Computed values

Ta6Ru7 (R-3m) was studied in HSE06 hybrid DFT (remark: doubtful: it includes the strain energy of another functional's geometry), where its formation energy equals -0.23 eV/atom.
a Co3Ru(11-20) slab (P-6m2, hexagonal) (3.8 Å film) was studied in MACE-MPA-0 (machine-learned potential), where its surface energy equals 2.58 J/m2.
an Au2Ga4Sc3(001) slab (C2/m, monoclinic) (14.6 Å film) was studied in HSE12s, where its work function equals 4.15 eV.
Within HISS, Fe2PtPdNi2 (P4/mmm) is found to have a computed band gap of 0.00 eV.
an AgSe2Y(100) slab (P-42_1m, tetragonal) (16.6 Å film) was studied in DFT (PBEsol), where its surface energy equals 0.60 J/m2.
Within r2SCAN meta-GGA, bismuth-site antimony (next to 4 Se and 2 Te) in Bi3Se3Te (P2_1/m, monoclinic) (1 in 12) is found to have a lattice constant a of 9.320 Å, a lattice constant b of 4.124 Å, a lattice constant c of 12.01 Å, a mean distance from the doped site to its 6 nearest neighbours of 3.032 Å and a change in volume per atom of -0.128 %.
The (11-20) surface of Sn2GeSe3 (P3m1) (4.1 Å film) was studied in HSE06 hybrid DFT, where its computed smallest direct gap equals 1.902 eV.
Within PET-OMat-S+D3(BJ) (machine-learned potential), ordered Mg0.5Zn0.375Cd0.125Te (C2, monoclinic) is found to have a transverse speed of sound in a polycrystal of 1.781 km/s and an elastic Debye temperature of 188.8 K.
Within WC, an AsAuSr(11-20) slab (P-6m2, hexagonal) (6.7 Å film) (remark: doubtful: it includes the strain energy of another functional's geometry) is found to have a surface energy of 1.00 J/m2.
Nickel-site antimony in C4N6Ni (P4_2/mnm, tetragonal) (1 in 4) was studied in N12, where its net spin moment of the cell equals 5 μB and its largest spin moment on one atom equals 1.454 μB.
an AlGa2O6Sc(001) slab (C2/c, monoclinic) (7.7 Å film) was studied in HSE06 hybrid DFT, where its surface energy equals 1.45 J/m2.
Within DFT (PBEsol), a CuNiSr2(10-10) slab (P6_3/mmc, hexagonal) (3.6 Å film) is found to have a work function of 3.18 eV.